First-principles data

* SrHgI$_{2}$ (space group R-3m): r²SCAN+rVV10 shortest Sr–I bond length 3.27 Å, shortest Hg–I bond length 3.95 Å
* CaSeF$_{6}$ (space group R-3): r²SCAN shortest Se–F bond length 1.94 Å, shortest Ca–F bond length 2.26 Å